Calculated properties

Calculations on the gas-phase dissociation AsH2Ph → AsH2 + Ph with r2SCAN-D4//ωB97X-D3(BJ) (remark: not checked against measurements) yield a BDE at 0 K of 2.87 eV.
With PBEsol, we obtain for the band of the bend of OH bonded to two Hf (the 2nd highest in wavenumber of 3 such; one mode per cell) at the reacting site after the step OH* + EtSH → SEt* + H2O on hydroxylated monoclinic HfO2(-111), with 2.3 terminal OH and 2.3 bridging OH per nm² (1.3 nm² cell) (remark: such values missed their lab check in r2SCAN+rVV10; the product may have lower forms) a ν̃_harm of 945 cm-1.
With optB88-vdW//rev-vdW-DF2, we obtain for Ir(EtCp)(cod) adsorbed on Al/Ir-terminated IrAl(110) (cod: 1,5-cyclooctadiene) (remark: the same calculation in rev-vdW-DF2 missed its lab check on binding energies) a ΔG of adsorption at 200 °C and a pressure of 10 Pa, harmonic adsorbate model of 0.24 eV, a ΔG of adsorption at 300 °C and a pressure of 10 Pa, harmonic adsorbate model of 0.52 eV and a ΔG of adsorption at 400 °C and a pressure of 10 Pa, harmonic adsorbate model of 0.81 eV.
Calculations on substitutional S on the Si site at the Si-terminated CoSi2(111)/Ru(0001) coincidence interface (substituted for Si at a distance of 1.0 Å from the interface, solute areal density 1/(0.86 nm²), lattice-matched with 7:13 surface cells at a relative rotation of 5.2°, Ru lattice strained 2% and 2%) with r2SCAN (remark: not checked against measurements; an idealized interface, with no sites tried inside the Ru) yield a ΔE_seg from a substitutional site in bulk CoSi2 (negative = attractive) of -0.33 eV.
With PBE0-D3(BJ)//ωB97X-D3(BJ), we obtain for gaseous Si(SiMe3)F2 (name: difluoro(trimethylsilyl)silicon) an adiabatic ionisation energy of 6.81 eV.
Calculations on H2O(a) → OH(a) + H(a) on Si-terminated t-MoSi2(112) predosed to a coverage of 7.3 O atoms/nm² (in-plane cell area 1.24 nm²) with rev-vdW-DF2 (remark: this method missed its lab check on clean surfaces' barriers; the layer has a lower arrangement that the search missed; the barrier may be too high, as the path starts above the reactants' lowest state; the surface itself rearranges; counts from the reactant's rearranged layer; the top may be too high, as its layer is in a higher form than the reactant's; may include a further rebuilding of the surface; any barrier to entering the layer is left out) yield a transition-state level on the energy profile, with the gas-phase reactant as zero of 0.14 eV.
With HISS, we obtain for interstitial O in amorphous In-Ga-Zn oxide (In:Ga:Zn = 4:2:3) (at a site where it rests at charge 0 as a peroxide ion, with O bonded to Ga at 1.96 Å, Zn at 2.07 Å, and O bonded to Zn at 2.19 Å, In at 2.29 Å, In at 2.37 Å, Fermi level at the conduction band minimum, against ½O2) (remark: a learned potential made the glass; not checked against measurements, and a related check on crystals missed; a single hole may be bound too weakly; one site in one model) a formation energy of the defect in the -1 charge state of 0.73 eV.
Calculations on HF-modified α-Al2O3(0001) (0.7 molecules/nm² adsorbed on the bare surface) (surface area of 1.37 nm² per cell) with r2SCAN+rVV10 yield a mean Bader charge per added hydrogen atom bonded to 1 O of 0.62 e and a r(H-O), average bond length for added H atoms bonded to 1 O of 0.970 angstrom.
Calculations on a C atom (in C2H7InNO; bonded to 3 H and N; one of 2 alike) of the adsorbed product of the step O-In(NMe2)2* + H2O → O-In(NMe2)(OH)* + HNMe2 (earlier: In(NMe2)3 monomer binds at O-H and loses NMe2 as HNMe2) on amorphous InGaZnO4 with 6.9 OH groups/nm² (at a coverage of 0.86/nm²) with r2SCAN on r2SCAN+rVV10 geometries (remark: one small patch, and a learned potential made the glass; the surface is metastable, as it has a lower form; the product may have lower forms) yield an atoms-in-molecules (AIM) charge on C in the ground state of 0.34 e, a Bader charge of C with the core hole (hole charge included) of -0.81 e, an extra electrons in the adsorbate's Bader volumes with the core hole relative to the ground state (overestimate of charge transfer) of 0.17 and a range of initial-state C 1s core-level shifts among like atoms (max − min) of 0.08 eV.
Calculations on an O atom (bonded to 3 In and 1 Zn; 2.73 Å from the defect) at an O vacancy (charge 0; the missing O was bonded to 3 In and 1 Ga; nearest metals Ga at 1.4 Å, In at 1.8 Å, In at 2.3 Å, In at 2.9 Å and Ga at 3.7 Å) in amorphous In-Ga-Zn oxide (In:Ga:Zn = 3:2:1) with LAK on r2SCAN geometries (remark: such values missed their lab check; a learned potential made the glass; the structure isn't a minimum in HSE06) yield a ¹⁷O quadrupole coupling constant (C_Q) of 3.70 MHz.
Calculations on the fluorine interstitial (F_i) in rock-salt titanium monocarbide (minimum-energy geometry along the jump path) with RPBE (remark: a rival form or path lies close; not checked against measurements) yield a P_min, lowest principal value of the elastic dipole tensor P_ij (P > 0 for expansion) of 11.8 eV, an intermediate eigenvalue of the elastic dipole tensor (positive for lattice expansion) of 11.8 eV and a highest principal component of the elastic dipole tensor, P_max (positive for expansion of the host) of 28.6 eV.
With PBEsol on r2SCAN+rVV10 geometries, we obtain for a slab model of the orthorhombic Pca21 ZrO2 (001) surface (free-standing, 6 cation layers) (polar axis along c, uptake of 1 HCl per face per 27 Å² cell, face polarity as cut) (remark: not checked against measurements; the film left that phase as it relaxed, and what it became depends on the search; rough, as the bare film leaves this phase) an E_ads per HCl on the clean slab (negative if exothermic) of -1.641 eV.